| Compound | Space group | System | Functional | Remark | Result |
|---|---|---|---|---|---|
| Mn2As | P4/nmm | - | RPBE | - | net spin moment 0.00 μ_B/atom |
| F₆LiMnV | P4₂nm | -2.25% biaxial strain parallel to (110) | PET-OMat-S (machine-learned potential) | - | E_strain 6.237 meV per atom; avg. in-plane stress (+ = tension) -3.800 GPa |
| GeSi₃ | R3m | - | DFT-PBE | - | theoretical minimum direct band gap 1.060 eV |
| In3GaSe3S | P3m1 | - | PBE+D3(BJ) | - | B_0 29 GPa |
| Cu₂GaInO₄ | P3̄m1 | +1% biaxial strain parallel to (101̄0) | DFT-PBE | doubtful: the gap is so narrow that the bands may be inverted | directionally averaged hole effective mass (harmonic mean) 3.640 m_0 |
| GeO₈Si₃ | C2 | under uniaxial strain of -0.8% in the [010] direction | DFT-r2SCAN | - | longest O–neighbour distance in the first coordination sphere 1.739 Å; ⟨ε_⊥⟩ 0.020 % |
| Ba₂H₃Hf₂N₃ | P4̄m2 | - | DFT (LDA) | - | m_e* 0.38 m_0 |
| F₂OSn₂ | C2/m | -2.25% axial strain along [001] at fixed cross-section | DFT (LDA) | doubtful: the k-points may have missed a band edge, or a crossing of bands | theoretical band gap E_g 2.31 eV |
| CMoN₂Ti₂ | P3̄m1 | under uniaxial strain of +1.6% in the [11̄00] direction | DFT-r2SCAN | - | cell parameter a 3.050 Å; lattice parameter c 14.99 Å; ρ 6.437 g/cm3; mean nearest-neighbour distance 2.125 Å; distance from nitrogen to the closest atom in its first coordination shell 2.109 Å; longest N–neighbour distance in the first coordination sphere 2.263 Å |
| Cu4O3 | I41/amd | -4.5% biaxial strain in the (001) plane, other dimensions held | DFT-PBE | - | mean nearest-neighbour distance 1.843 Å; distance from copper to the closest atom in its first coordination shell 1.816 Å; longest Cu–neighbour distance in the first coordination sphere 1.945 Å |
| Ag₄Au₃In₅ | Cm | under biaxial strain of -2.25% in the (010) plane, other dimensions fixed | SevenNet-0 (machine-learned potential) | - | E_strain 9.878 meV per atom; avg. in-plane stress (+ = tension) -3.599 GPa |
| TaMoSe4 | P-6m2 | +3% uniaxial strain along [11-20], other dimensions held | PBE+D3(BJ) | - | mean nearest-neighbour distance 2.560 Å; distance from tantalum to the closest atom in its first coordination shell 2.579 Å; longest Ta–neighbour distance in the first coordination sphere 2.599 Å |
| CoLa₂MnSi₂ | P4̄m2 | under uniaxial strain of +3.6% in the [110] direction | MACE-MPA-0 (machine-learned potential) | - | V/N 20.8 Å³ per atom |
| AlInN₂ | R3̄m | - | DFT-PBEsol | - | V/N 10.4 Å³ per atom |
| KNO₂ | Imm2 | - | MACE-MPA-0+D3(BJ) (machine-learned potential) | without LO-TO splitting | highest optical phonon frequency at Γ 1301 cm^-1 |
| C₃PbSi₃Sn | P3m1 | - | SevenNet-l3i5 (machine-learned potential) | doubtful: it relaxed to a cell whose proportions differ from the given one's by over 8% | lowest optical phonon frequency at Γ (imaginary shown as negative) 38.22 cm^-1 |